DFT results

Ba2Zn3Bi4 in P4mm; r²SCAN+rVV10; density: 8.12 g/cm3; formation energy with respect to competing phases: 35 meV atom⁻¹; cohesive energy: 2.71 eV atom⁻¹; DOS at EF: 0.24 per eV per atom
K2Dy3O(BO3)3 in No. 8; r²SCAN; density: 5.35 g/cm3; formation energy with respect to competing phases: 76 meV atom⁻¹
LuPt2Zn3 in No. 191; r²SCAN; density: 12.67 g/cm3; formation energy with respect to competing phases: 8 meV atom⁻¹; cohesive energy: 4.12 eV atom⁻¹; DOS at EF: 0.47 per eV per atom
Pb3TeO4I2 in No. 38; r²SCAN; density: 7.79 g/cm3; formation energy with respect to competing phases: -13 meV atom⁻¹; cohesive energy: 3.60 eV atom⁻¹ [measured: Pb3TeO4I2 (tetragonal): density 7.73 g/cm³ (powder, X-ray density)]
Ta3O7F in No. 13; r²SCAN+rVV10; density: 8.48 g/cm3; formation energy with respect to competing phases: -18 meV atom⁻¹; cohesive energy: 7.37 eV atom⁻¹
Na3AgS2 in No. 72; r²SCAN+rVV10; density: 2.94 g/cm3; formation energy with respect to competing phases: -13 meV atom⁻¹; cohesive energy: 3.13 eV atom⁻¹
rock-salt ThAs; r²SCAN; density: 9.38 g/cm3; formation energy with respect to competing phases: -232 meV atom⁻¹; cohesive energy: 6.01 eV atom⁻¹; DOS at EF: 0.65 per eV per atom
KInC4 in No. 191; r²SCAN+rVV10; density: 3.07 g/cm3; formation energy with respect to competing phases: -10 meV atom⁻¹; cohesive energy: 5.84 eV atom⁻¹; DOS at EF: 0.30 per eV per atom